Calculated properties

Within DD-r2SCAN, a nickel substitutional (NiGe) in alpha-Ge (net magnetization 2 μB (q = 0), 1 μB (q = -1)) (remark: the spin is unsure) is found to have a transition level above valence band (0/-1) of 0.20 eV and a transition level below conduction band (0/-1) of 0.50 eV. Measurements on Ge (Fd-3m) find a defect level above the valence band of 0.23 eV (for Ni, acceptor, lower level) and a defect level below the conduction band of 0.3 eV (for Ni, acceptor).

the Ta(NH2) + O channel of gas-phase TaO(NH2) dissociation was studied in B2GP-PLYP-D3(BJ)//ωB97X-D3(BJ) (remark: not checked against measurements; spin-contaminated), where its bond dissociation energy at 0 K equals 8.15 eV.

the gas-phase reaction MgCp2(NH2Me) → MgCp2 + MeNH2 was studied in a collision-limit estimate on ωB97M(2)//PBE0-D3(BJ) (remark: not checked against measurements), where its log10 of an upper bound on the high-pressure rate constant in s⁻¹ (200 °C) equals 12.2 and its log10 of an upper bound on the high-pressure rate constant in s⁻¹ (300 °C) equals 13.1.

Within HSE06 + one-dimensional multiphonon theory, interstitial Rh in alpha-Al2O3 (space group R-3c) (net spin 0 μB at charge +3 and 1 μB at charge +2, in a metastable form at charge +2) (remark: from an extrapolated curve; other routes probably dominate; such values missed their lab check badly, and real capture can be far faster) is found to have a direct multiphonon capture cross-section at 300 K (electron capture at charge +3) of 2.9e-21 cm², a direct multiphonon capture cross-section at 150 K (electron capture at charge +3) of 2.3e-21 cm², a direct multiphonon capture cross-section at 450 K (electron capture at charge +3) of 1e-20 cm², a direct multiphonon capture coefficient at 300 K (electron capture at charge +3) of 5.5e-14 cm³/s and an activation energy of the capture cross-section near 300 K (electron capture at charge +3) of 0.05 eV.